First-principles data

gas-phase addition WOF4 + SiH3N(CH3)2 → W(N(CH3)2)(SiH3O)F4
functional: ωB97M-V//ωB97X-D3(BJ)
remark: not checked against measurements
enthalpy barrier at 298 K with respect to the free reactants on the singlet potential energy surface: 14.5 kJ/mol

reaction of RhClI<sub>2</sub> with HI to form RhI<sub>3</sub> and HCl in the gas phase
functional: r2SCAN-D4//ωB97X-D3(BJ)
remark: the same calculation in ωB97M-V missed its lab check on activation energies; a ground state's spin is unsure
enthalpy barrier at 298 K with respect to the free reactants on the singlet potential energy surface: -46.3 kJ/mol

Rh(CH<sub>2</sub>CHCH<sub>2</sub>)(CO)<sub>2</sub> + SiHCl<sub>3</sub> → RhH(CH<sub>2</sub>CHCH<sub>2</sub>)(SiCl<sub>3</sub>)(CO)<sub>2</sub> (gas phase, oxidative addition)
functional: PW6B95-D3(BJ)//ωB97X-D3(BJ)
remark: the same calculation in ωB97M-V missed its lab check on activation energies
enthalpy barrier at 298 K with respect to the free reactants on the singlet potential energy surface: 2.8 kJ/mol

protolytic ligand exchange Hf(N(CH<sub>3</sub>)<sub>2</sub>)4 + H<sub>2</sub>O<sub>2</sub> → Hf(N(CH<sub>3</sub>)<sub>2</sub>)3(OOH) + HN(CH<sub>3</sub>)<sub>2</sub> in the gas phase
functional: r2SCAN-D4//ωB97X-D3(BJ)
remark: the same calculation in ωB97M-V missed its lab check on activation energies; part of the path wasn't followed, so the barrier may be higher
enthalpy barrier at 298 K with respect to the free reactants on the singlet potential energy surface: -67.3 kJ/mol

gas-phase abstraction MoHCp(CO)3 + Cl → MoCp(CO)3 + HCl
functional: ωB97M-V//ωB97X-D3(BJ)
remark: this method missed its lab check on activation energies
enthalpy of the doublet transition state relative to the separated reactants at 298 K: -82.6 kJ/mol

gas-phase abstraction Ru(EtCp)(dmpd) + F → Ru(CH3C(CH2)CHC(CH2)CH2)(EtCp) + HF, dmpd: 2,4-dimethylpentadienyl
functional: ωB97M-V//ωB97X-D3(BJ)
remark: this method missed its lab check on activation energies
enthalpy of the doublet transition state relative to the separated reactants at 298 K: -123.7 kJ/mol

gas-phase reaction NiBr2 + SiH4 → NiHBr + SiH3Br
functional: CCSD(T)//PBE0-D3(BJ)
remark: not checked against measurements; the saddle lies below the separated products; the program warned about an electronic state; a large T1 diagnostic; oxidative addition wasn't searched
Δ‡H (one step, 298 K, from separated reactants): 75.4 kJ/mol

gas-phase reaction Hf(N(CH<sub>3</sub>)<sub>2</sub>)4 + Si<sub>2</sub>H<sub>6</sub> → HfH(N(CH<sub>3</sub>)<sub>2</sub>)3 + CH<sub>3</sub>N(CH<sub>3</sub>)SiH<sub>2</sub>SiH<sub>3</sub>
functional: r2SCAN-D4//ωB97X-D3(BJ)
remark: not checked against measurements; the saddle lies below the separated products
enthalpy barrier at 298 K with respect to the free reactants on the singlet potential energy surface: 15.5 kJ/mol